OF2 (Pnma) by DD-r²SCANH -> calculated E_gap 10.12 eV